Computed values

Q: What does DFT-r2SCAN give for columbite titanium dioxide?
A: The density is 4.33 g/cm³, the energy above competing phases is 8 meV/atom and the cohesive energy is 6.77 eV/atom.
Experiment gives TiO2 (Pbcn) a density of 4.33 g/cm³ (columbite TiO2-II). Experiment gives TiO2 (phase not stated) a cohesive energy of 6.45 eV per atom (heats of formation).

Task: estimate the r²SCAN+rVV10 result for Na3LiC4O8 (P1).
Answer: density 2.40 g/cm³, energy above competing phases 38 meV/atom and cohesive energy 5.35 eV/atom

Task: estimate the DFT-r2SCAN result for Al2Si2O7 (P-31m).
Answer: density 3.00 g/cm³ and cohesive energy 6.44 eV/atom
In experiments on Al2Si2O7 (metakaolinite), the density is 2.6 g/cm³ (298 K).

Task: estimate the DFT-r2SCAN result for Pd5Sb3 (C2/c).
Answer: density 10.18 g/cm³, energy above competing phases 64 meV/atom, cohesive energy 3.90 eV/atom and states at Fermi level 0.43 per eV per atom

Task: estimate the DFT-r2SCAN result for 2H-barium manganite (P6_3/mmc).
Answer: density 5.88 g/cm³, energy above competing phases -29 meV/atom and cohesive energy 5.38 eV/atom
Experimentally, BaMnO3 (β, hexagonal, P63/mmc) has a density of 6.07 g/cm³ (pycnometry).

Task: estimate the DFT-r2SCAN result for BaSr3Ag4 (Pm).
Answer: density 5.27 g/cm³, energy above competing phases 4 meV/atom, cohesive energy 2.64 eV/atom and states at Fermi level 0.56 per eV per atom

Q: What does DFT-r2SCAN give for Hf5NaS8 (P2/m)?
A: The density is 6.69 g/cm³, the energy above competing phases is 63 meV/atom, the cohesive energy is 5.73 eV/atom and the states at Fermi level is 0.48 per eV per atom.

Task: estimate the DFT-HSE06 result for La8YGa7O24 (R-3).
Answer: density 7.07 g/cm³ and energy above competing phases 57 meV/atom

Q: What does DFT-r2SCAN give for Pd21IrGe8Te6 (Cm)?
A: The density is 9.94 g/cm³, the energy above competing phases is 52 meV/atom, the cohesive energy is 4.25 eV/atom and the states at Fermi level is 0.29 per eV per atom.

Q: What does DFT-r2SCAN give for YBaHO2 (P4/mmm)?
A: The density is 5.25 g/cm³, the energy above competing phases is 107 meV/atom and the cohesive energy is 5.43 eV/atom.

Task: estimate the r²SCAN+rVV10 result for Bi4Cu2Te (R-3m).
Answer: density 8.69 g/cm³, energy above competing phases 142 meV/atom, cohesive energy 2.92 eV/atom and states at Fermi level 0.10 per eV per atom

Task: estimate the r²SCAN+rVV10 result for GaCsTe2 (C2/c).
Answer: density 4.88 g/cm³ and cohesive energy 3.10 eV/atom